First-principles data

TiAlN2 [Pmma] | HSE06 hybrid DFT | calculated energy gap: 0.00 eV
beta-BBO (barium metaborate), uniaxial strain ε = +2% along [0001] | HSE06 hybrid DFT | calculated energy gap: 6.53 eV [experimental value: unstrained BaB2O4 (β, R3c): band gap = 6.43 eV (single crystal, 298 K, direct)]